Simulation summary

Compound & System & Functional & Remark & Fluorine-aluminum distance in the transition-state geometry, for the bond that forms [Å] & Carbon-oxygen distance in the transition-state geometry, for the bond that forms [Å] & Interatomic C-F distance in the activated complex (bond cleaved by the reaction) [Å] & Minimum possible magnitude of the TS imaginary frequency [1/cm] \\
\hline
bare a-Al$_2$O$_3$ & ligand transfer O* + COF2 → O-COF* + F*, which hands F to a top Al atom (originally bonded to 3 O), in-plane supercell area: 1.11 nm2 & r2SCAN+rVV10 & one patch of a glass that a learned potential made; the saddle covers only a later part of the step & 2.12 & 1.38 & 1.55 & 151 \\